rev-vdW-DF2 run on clean Si(001)-2×1, band of the scissor of AsH2 bonded to Si (one mode per cell) at the reacting site after the step AsH3(g) → AsH2* + H* (at the two atoms of one dimer (bare Si and bare Ge)), 2.4 nm² cell (remark: not checked against measurements; the product may have lower forms) finished: IR band intensity per simulation cell (electric field along the surface normal) = 0.4 km/mol
rev-vdW-DF2 run on hydroxylated (101) face of α-cristobalite SiO2 with 4.9 OH nm⁻² present as single silanols, band of the symmetric C-H stretch of CH3 bonded to N (2 modes per cell) at the reacting site after the step O-H* + Mo(NtBu)2(NMe2)2 → O-Mo(NtBu)2(NMe2)* + HNMe2, 1.6 nm² surface cell (remark: not checked against measurements; the product may have lower forms) finished: IR band intensity per simulation cell (electric field along the surface normal) = 38 km/mol